Simulation summary

According to DFT (r2SCAN), Sr2GdRuO6 in P21/c, monoclinic has a largest local moment of 6.82 μB, a magnetisation μ_0M of 0.00 T and an energy of the lowest non-ferromagnetic order relative to the ferromagnetic state of -34 meV per magnetic atom.

According to DFT (r2SCAN), Ni3GaTe2 in P63/mmc, hexagonal has an average volume per atom of 19 Å^3/atom.

At the DFT (r2SCAN) level, K2ZnZrSe3S in Cm, monoclinic shows a magnetization M of 0.0 μB per atom.

At the DFT (r2SCAN) level, Cu6AgAu5 in C2/m, monoclinic shows a magnetization M of 0.0 μB per atom.

According to DFT (r2SCAN), Ga5Al3GeO14 in C2/m, monoclinic has a bulk modulus of 186 GPa.

At the DFT (r2SCAN) level, a (101) slab of Lu2Zn4ThO4S5 in I-4m2, tetragonal shows a surface energy of 0.8 J m⁻².

At the r2SCAN+rVV10 level, ordered Ga1.5Al0.5O3 in Pna21, orthorhombic shows an energy above the convex hull of competing phases of 15 meV atom⁻¹.

According to DFT (r2SCAN), CsBaCa2SiAs in P4/nmm, tetragonal has a crystal density of 3.54 g/cm³, an energy above the convex hull of competing phases of 30 meV atom⁻¹ and a cohesive energy of 3.20 eV/atom.

According to r2SCAN+rVV10, Ba2P2S6 in P-1 (no spin) has a crystal density of 3.50 g/cm³ and a cohesive energy of 4.39 eV/atom.

At the HSEsol level, Mg27Cd8PoTe36 in Pm shows a crystal density of 4.38 g/cm³ and an energy above the convex hull of competing phases of 23 meV atom⁻¹.

According to DFT (r2SCAN), Fe3Al4N5 in C222, orthorhombic has a shear modulus μ of 88 GPa and an elastic modulus of 227 GPa.

According to DFT (r2SCAN), ZrRu2Si2 in I4/mmm has a shear modulus μ of 91 GPa and an elastic modulus of 237 GPa.

At the DFT (r2SCAN) level, a (101) slab of tin(II) tungstate (SnWO4) in Pnma, orthorhombic shows a valence band maximum below the vacuum level of 6.5 eV.

According to r2SCAN+rVV10, GaO(NH2) in P2, monoclinic has an E_form of -0.9 eV/atom.

At the hybrid DFT (HSE06) level, In15IrO24 in R-3, rhombohedral shows a computed energy gap of 1.1 eV.

According to DFT (r2SCAN), CaPdBi in Pnma, orthorhombic has a crystal density of 8.14 g/cm³, an energy above the convex hull of competing phases of -55 meV atom⁻¹, a cohesive energy of 3.64 eV/atom and a DOS at the Fermi level of 0.49 per eV per atom.